Simulation summary

| Formula | Symmetry | Method | Lowest optical phonon frequency at Γ (imaginary shown as negative) [cm-1] | Basal-plane ρ<sub>e</sub>-ph at 300 K [uOhm cm] | Phonon-limited electrical resistivity ρ<sub>c</sub> at 300 K [uOhm cm] | λ<sub>ep</sub> | Electronic mean free path at T = 300 K [nm] |
|---|---|---|---|---|---|---|---|
| hexagonal Mg<sub>2</sub>LaZn<sub>3</sub> intermetallic | P6/mmm | PBEsol | 50.55 | 50.79 | 30.53 | 0.648 | 4.110 |